{"compound": "C2 Fe1 Sc1", "space_group": "Amm2, orthorhombic", "method": "LDA+U", "electronic density of states near the Fermi level (within about 0.2 eV) [states/eV per atom]": 0.664, "⟨v_F⟩ [10⁵ m/s]": 2.324, "near-E_F spin polarization [%]": -16.54, "largest single-site spin moment (m_max) [μ_B]": 0.602}
{"compound": "Ag2 Ga3 Sr1", "space_group": "P6/mmm, hexagonal", "method": "HSE06", "electronic density of states near the Fermi level (within about 0.2 eV) [states/eV per atom]": 0.224}